Calculated properties

Rb$_2$InCrBr$_6$ (space group Fm$\bar{3}$m) | r2SCAN+U+rVV10 shifted to the HSE06 gap | α at 589 nm (direct transitions only) 40 per μm
TaS5 (space group P21/m) | HSE06 + SOC | S (undoped, second-best conducting axis, 300 K) -1 μV/K | S (undoped, second-best conducting axis, 600 K) -2 μV/K | S (undoped, second-best conducting axis, 900 K) -3 μV/K
CrNi$_5$ (space group Amm2) | r2SCAN meta-GGA | E$_f$ 0.06 eV per atom
BaGdAuSe$_2$S (space group Cmcm) | r2SCAN+rVV10 | electric field gradient asymmetry η at the barium nucleus 0.64